Calculated properties

pseudomorphic W on Ti(0001), 2 monolayers by r2SCAN+rVV10 (remark: the slab's magnetism may be an artefact) => WF 4.60 eV, d_min(first layer–Ti_sub) 2.68 Å, top-layer spin magnetic moment per atom (Hirshfeld, absolute value) 0.00 μB, top-layer d-band center, ε_d − E_F 0.14 eV
gas-phase ligand exchange Pt(acac)2 + Si2H6 → PtH(acac) + CH3C(O)CHC(CH3)OSiH2SiH3, acac: acetylacetonate by ωB97X-D3(BJ) => reaction entropy change ΔS at 298 K and a pressure of 1 bar 73.8 J/(mol K), ΔZPVE from reactants to products -3.2 kJ/mol
the gas-phase dissociation RuMeCl2⁺ → RuMeCl⁺ + Cl by ωB97M-V//ωB97X-D3(BJ) (remark: not checked against measurements; a ground state's spin is unsure) => 0 K dissociation energy 2.55 eV
clean Si(001)-(2×1) surface, reaction Ge2H6(g) → GeH3* + GeH3* (dissociative adsorption; the two halves go to facing atoms of two dimer rows) at whichever two nearby dimer atoms give the lowest path (bare Si and bare Si), 2.36 nm² supercell by transition-state theory on rev-vdW-DF2//r2SCAN+rVV10 (remark: r2SCAN+rVV10 missed its lab check on barriers; a state with two lone dangling bonds may have a lower, spin-polarized form) => log10[k(800 °C)/s⁻¹], starting from the adsorbed state 9.8, log10[k(1000 °C)/s⁻¹], starting from the adsorbed state 10.3
NiAs-type CuSn (space group P63/mmc), r2SCAN structure by r2SCAN with spin–orbit coupling + Boltzmann transport with a constant relaxation time (remark: the same calculation in r2SCAN missed its lab check on Hall coefficients for a constant mean free path) => normal Hall coefficient at 295 K (low field along a, negative for n-type conduction) -0.330 ×10⁻¹⁰ m³/C, weak-field ordinary Hall constant at 295 K for a c-axis field (positive if hole-like) -0.681 ×10⁻¹⁰ m³/C, orientationally averaged weak-field ordinary Hall coefficient at 295 K -0.447 ×10⁻¹⁰ m³/C
pristine (0001) facet of α-phase Al2O3, surface Al atom (bonded to 3 O, and to C of the adsorbate; 0.7 Å above the adsorbate-free surface's top heavy atom) beside reacted SiMe3(OH) (split into C2H7OSi (on Al and O) and CH3 (on Al)), coverage 0.73 × 10¹⁴ cm⁻² by r2SCAN+rVV10 (remark: other products may be lower) => d_min(Al–O) 1.73 Å, longest Al–O bond length 1.93 Å, surface–adsorbate Al–C bond length 1.97 Å
zinc-blende Ge0.5Si0.5 (space group No. 216), beryllium on the silicon site by r2SCAN with HSE06 band edges + a hydrogenic model with r2SCAN's band mass => (0/−) defect level above the top of the valence band 0.03 eV, (0/−) defect level below the bottom of the conduction band 1.06 eV, (−/2−) defect level above the top of the valence band 0.13 eV, (−/2−) defect level below the bottom of the conduction band 0.96 eV
reaction Ir(C2H4)(Cp)* → Ir(Cp)* + C2H4* on Si-terminated IrSi(011) (axes b < a < c) by RPBE//rev-vdW-DF2 => forward activation barrier from the adsorbed reactant 0.67 eV
Cu2O(100) with 5.6 bridging OH/nm² (model of native copper oxide), reaction Ta(NMe2)5 → Ta(NMe2)4* + NMe2* (with further changes of bonds; Ta(NMe2)5 = pentakis(dimethylamido)tantalum), 10 Pa gas pressure, 1.43 nm² cell by transition-state theory on optB88-vdW//r2SCAN+rVV10 (remark: r2SCAN+rVV10 missed its lab check on sticking probabilities; the saddle may be that of another motion; with estimated vibrations) => decadic logarithm of the rate coefficient in s⁻¹ for reaction out of the adsorbed state at 250 °C 5.5
*Rh(CH2CHCH2)3 → *Rh(CH2CHCH2)2(CH2CHCH) + *H on Rh(111) predosed with hydrogen to 12.7 atoms nm⁻², supercell area of 1.57 nm² by harmonic transition-state theory on r2SCAN+rVV10//rev-vdW-DF2 (remark: the same calculation in rev-vdW-DF2 missed its lab check on clean surfaces' barriers; the slab's lower magnetic state isn't used; may be too fast, as any rise to the separated fragments isn't counted) => log10 of the forward rate constant in s⁻¹ at 200 °C 7.3, log10 of the forward rate constant in s⁻¹ at 300 °C 8.2, log10 of the forward rate constant in s⁻¹ at 400 °C 8.9
rutile-structured TiO2 with Ti-site Ce substitution (3 in 8 f.u.), stress-free C2 structure, single quasirandom configuration, undistorted rutile axes chosen so that a ≤ b by r2SCAN+rVV10 (remark: this method missed its lab check; the cell is polar, so this may be a frozen ferroelectric's response; undoped rutile TiO2 comes out much too soft) => soft-mode frequency along the a axis 66 cm-1, soft-mode frequency (E ∥ b) 66 cm-1, polar soft-mode frequency ω_SM along c 108 cm-1, soft-mode fraction of the ionic dielectric constant along a 0.13, soft-mode share of the b-axis lattice permittivity 0.13, soft-mode fraction of the ionic dielectric tensor component ε_ion,cc 0.20
gas-phase dissociative ionization e⁻ + ZnMe(iBu) → Zn(iBu) + CH3⁺ + 2 e⁻ by B2GP-PLYP-D3(BJ)//ωB97X-D3(BJ) (remark: not checked against measurements) => thermodynamic energy threshold E_thr at 0 K 12.80 eV
freestanding (110)-oriented tetragonal ZrO2 (P42/nmc) thin film with a thickness of 4 cation layers, orientation given for a 3.6 × 3.6 × 5.2 Å bulk cell, uncapped, in-plane lattice optimized within the film's symmetry, areas referred to the as-cut film by r2SCAN+rVV10 (remark: not checked against measurements; keeps its phase only while its symmetry is held; the k-mesh can miss a band edge) => ionisation energy (mean of both faces) 7.59 eV, electron affinity averaged over both surfaces 4.08 eV, theoretical E_gap (counting any surface states) 3.51 eV
HNEtMe adsorbed on bare Ir(111), non-dissociative adsorption, θ = 0.98 nm⁻² by r2SCAN+rVV10 => shortest N-Ir bond length between adsorbate and surface 2.19 Å, largest Δr(C–N) upon adsorption 0.039 Å, largest Δr(C–H) upon adsorption -0.014 Å
a-GaZnO (Ga:Zn = 1:2), O atom (of a hydroxyl; neighbours Ga at 1.89 Å (which has 4 O), Ga at 2.05 Å (5 O); H at 1.008 Å; 1.01 Å from the defect) at interstitial H (charge -1; as a hydroxyl; nearest metals Ga at 2.3 Å, Ga at 2.5 Å, Ga at 2.6 Å, Zn at 3.1 Å and Zn at 3.1 Å) by HSE06 on r2SCAN geometries (remark: such values missed their lab check; a learned potential made the glass; metals trap two of the electrons, and in HSE06 such forms are almost never as stable as charge +1) => ¹⁷O quadrupolar coupling constant C_Q 5.70 MHz, quadrupolar asymmetry parameter η_Q 0.27
NH2/NH-terminated β-Si3N4(0001) (6.0 NH2 nm⁻², 6.0 NH nm⁻²), band of the twist of NH2 bonded to two Si (mixed with the Mo-N stretch of N bonded to Mo and Si; the higher in wavenumber of 2 such; one mode per cell) at the reacting site after the step N-H* + MoF6 → N-MoF5* + HF, 1.5 nm² surface cell by DFT (PBEsol) (remark: not checked against measurements; the product may have lower forms) => surface-normal component of the infrared intensity per cell 23 km/mol
zinc-blende GaP (space group F-43m), interstitial H, charge -1 by r2SCAN meta-GGA (remark: such values missed their lab check, which had only other elements) => initial-state shift in Ga 2p core-electron binding energy (ΔCEBE) from its perfect-crystal value, for a single atom 1.7 Å from the defect center -0.80 eV, Ga 2p core-electron binding energy shift ΔCEBE referenced to defect-free bulk (initial-state model, mean of 3 atoms at a distance of 2.4 Å from the defect centre) -0.38 eV, mean P 2p BE shift vs. defect-free bulk in the initial-state approximation (3 atoms 2.8 Å from the defect centre, lower-valued of 2 groups at this distance) -0.48 eV, initial-state P 2p core-level binding energy shift relative to the pristine crystal, averaged over 3 atoms at 2.8 Å from the defect center (higher value of 2 inequivalent site types at that distance) -0.30 eV, initial-state shift in P 2p core-electron binding energy (ΔCEBE) from its perfect-crystal value, for a single atom 4.4 Å from the defect center -0.64 eV, Ga 2p core-electron binding energy shift ΔCEBE referenced to defect-free bulk (initial-state model, mean of 4 atoms at a distance of 4.5 Å from the defect centre) -0.30 eV
fully oxygen-covered TiN(111), with the O adatoms extending the N sublattice and a third of them carrying H, surface Ti atom (bonded to 3 O, and to 2 F of the adsorbate; 1.0 Å above the adsorbate-free surface's top heavy atom) beside reacted F2 (split into 2 × F (on Ti)), coverage 1.08 × 10¹⁴ cm⁻² by r2SCAN ΔSCF on r2SCAN+rVV10 geometries (remark: its lab check passed, but had no case like this; an idealized termination; other products may be lower) => ΔBE(Ti 2p3/2) vs. the substrate peak 1.76 eV, initial-state component of the Ti 2p3/2 binding energy shift with respect to the substrate line 1.75 eV, final-state relaxation term in BE(Ti 2p3/2) − BE(substrate Ti 2p3/2) 0.01 eV
amorphous HfO2 with 6.7 OH per 100 Å² of surface, 1-hexyne adsorbed, 10 Pa gas pressure, 1.19 nm² cell by transition-state theory on ωB97M-V//r2SCAN+rVV10 (remark: not checked against measurements; one patch of a glass that a learned potential made) => lg θ_eq for molecular adsorption at 250 °C, with no reactions considered -3.6
clean W(110) vs. a-Si3N4 bearing 4.3 NH2/nm² and 4.3 NH/nm², initial uptake of Mo(CO)6 after the inhibitor pyrrole (100 Pa; a layer with a one-molecule gap in each cell wherever it stays), P_prec = 10 Pa by transition-state theory on r2SCAN+rVV10 (no better than guessing on published processes) (remark: this method missed its lab check on sticking probabilities; first steps on ideal surfaces, not a film's selectivity; one patch of a glass that a learned potential made; the slab has a lower form; this approach missed its lab check on selectivity; uptake on Si3N4 is rough; uptake on W(110) is rough) => log10(R_W(110)/R_Si3N4) for uptake at 150 °C 11.7
HfO2 in the monoclinic P21/c structure with 1.56% O-site vacancies, uncompensated, lattice-matched to the (001) plane of the polar phase at +2% biaxial strain, in its own lowest-energy orientation, Hf32O63 supercell by HSE06 on r2SCAN+rVV10 geometries (remark: not checked against measurements) => theoretical E_gap (counting any defect levels) 2.69 eV
[Au(NH3)3(H2O)]³⁺(aq) ⇌ [Au(NH3)3(OH)]²⁺(aq) + H⁺(aq) by r2SCAN-D4/SMD//B3LYP-D4 with 12 explicit outer waters (remark: the same calculation in ωB97M-V/SMD missed its lab check; the method's mean absolute error on like measurements is 2.6 log units) => dissociation constant (pKa, 25 °C) 0.1
isolated neutral Ti–In atom pair, lowest-energy electronic solution found, classical scattering integral over the repulsive part of the pair potential, In impact on Ti at rest, energy as E_lab by scalar-relativistic r2SCAN (remark: not checked against measurements) => nuclear stopping cross-section ε_n at an incident energy of 340 eV 631 eV Å², nuclear stopping cross-section ε_n at an incident energy of 1020 eV 1130 eV Å², nuclear stopping cross-section ε_n at an incident energy of 3399 eV 1990 eV Å², nuclear stopping cross-section ε_n at an incident energy of 10196 eV 3080 eV Å²
unsupported GaN(110) film (NaCl structure, Fm-3m, 5 cation layers), no adsorbates by PBEsol on r2SCAN+rVV10 geometries (remark: not checked against measurements) => energy of the crystal that it was cut from relative to the bulk wurtzite (P63mc) phase 873.2 meV per cation
As in place of one Si atom 4.2 Å below the Ru/Si-terminated CsCl-type RuSi(110) surface by rev-vdW-DF2 => signed vertical distance of As above the clean slab's top atoms -4.19 Å, As off-centering distance 0.02 Å, closest arsenic–ruthenium contact distance 2.50 Å, closest arsenic–silicon contact distance 2.96 Å, partial charge on As from Bader analysis 0.17 e, maximum host-atom displacement 0.06 Å
organosilicate glass (SiCOH) with CH2 as a quarter of its bridges (modelled as Si32C16O48H32), reaction Si-O + H2O → Si-OH + H-O of one molecule with one Si-O bond, at one 1.63 Å bond picked as typical, with the attacked Si bonded to 2 O and 2 C, and the leaving O to 2 Si at an angle of 145° to the bond by r2SCAN+rVV10 (remark: barely checked against measurements; the glass is a bond-switching model; probably about 0.2 eV too low, to judge by coupled cluster on molecules) => E_TS (vs. free gas + empty glass) 1.42 eV, E_act with respect to the molecule's most favorable state next to the bond 1.97 eV
surface dissociation step AlCl2I* + * → AlCl2* + I* on Al/Sc-terminated Al3Sc(111) by rev-vdW-DF2 (remark: this method missed its lab check) => forward activation barrier from the adsorbed reactant 0.09 eV, transition-state energy relative to the gas-phase reactant -2.09 eV
O-site vacancy in amorphous quaternary In–Ga–Zn–O, In:Ga:Zn = 1:3:6, E_F − E_CBM = 0, Δμ = 0 with respect to ½O2 by DD-PBE0 (remark: a learned potential made the glass; not checked against measurements; some of its traps are shallow in r2SCAN, and may ionise in a larger cell) => std. dev. of formation energy over sites, q = 0 0.28 eV
amorphous multicomponent oxide with In, Ga and Zn cations in a mole ratio of 2:1:1, O atom (neighbours Ga at 1.83 Å (which has 4 O), Zn at 1.92 Å (4 O), In at 2.17 Å (5 O), In at 2.63 Å (6 O); 2.9 Å from the defect) at an O vacancy (charge +2; the missing O was bonded to 2 In and 1 Ga; nearest metals In at 2.3 Å, Ga at 2.4 Å, In at 2.4 Å, In at 2.7 Å and Ga at 3.5 Å), broadening of 1 eV, energy axis shifted so the ZnO peak matches experiment by r2SCAN with a full core hole (remark: not checked against measurements; a learned potential made the glass; includes a lasting rearrangement of the glass) => absolute height of the 1st of 3 peaks in the oxygen K-edge absorption spectrum 0.98 Mb, absolute height of the 2nd of 3 peaks in the oxygen K-edge absorption spectrum 0.95 Mb, O K-edge absorption cross section at the 3rd of 3 peaks 0.70 Mb
gaseous W(CO)3(PH3)⁺, doublet, cation of: tricarbonyl(phosphine)tungsten by r2SCAN-D4//ωB97X-D3(BJ) => relative electronic energy of the quartet state (doublet = 0) 0.52 eV
AlHMe2 adsorbed on bare Ge(100), with buckled dimers (p(2×2)), non-dissociative adsorption, θ = 0.78 nm⁻² by ωB97M-V//r2SCAN+rVV10 (remark: the same calculation in r2SCAN+rVV10 missed its lab check; counts from the monomer, though the vapour can be largely dimers; at best metastable, as a reacted form is lower in r2SCAN+rVV10) => energy of adsorption, negative when adsorption is favorable -1.10 eV
N dangling bond (backed by three Ga) with added H near the interface of Al2SiO5 on GaN(0001), 1.2 Å into the GaN from its (000-1) nitrogen-face interface with Al2SiO5 (interface 2) by r2SCAN meta-GGA (remark: one site in one model; a lower structure may be missing; the same calculation in HSE06 missed its lab check) => thermodynamic charge transition level ε(+1/0) referenced to the GaN valence band maximum 0.30 eV